{"compound": "Ti8MoSi3C3", "space_group": "Cmcm", "system": "far pair", "method": "TPSS", "N(E) within ~0.4 eV of EF [states/eV per atom]": 0.562}
{"compound": "Ag1 La2 Ni1 Zn1", "space_group": "#11", "system": "Li_Ag center, doped with 12.5% lithium", "method": "vdW-DF2", "N(E) within ~0.4 eV of EF [states/eV per atom]": 0.831}